Q: What does DFT (r2SCAN) give for C on Si's site with added H near the interface of nitrided SiO2 on 4H-SiC(11-20) (0.9 Å into the 4H-SiC from interface 1) (remark: one site in one model; not checked against measurements)?
A: The H binding energy at fixed charge state q = -1 (free-atom reference, positive = bound) is 3.70 eV and the energy released on binding a free H atom with the Fermi level at the bottom of the 4H-SiC conduction band is 3.46 eV.

Q: What does DFT (r2SCAN) give for a Ga vacancy with added H near the interface of SiO2 on the polar faces of GaN (3.3 Å into the GaN from interface 1, the Ga face, (0001), of GaN against SiO2) (remark: one site in one model; a broken-symmetry spin state; not checked against measurements)?
A: The H binding energy at fixed charge state q = +1 (free-atom reference, positive = bound) is 4.74 eV.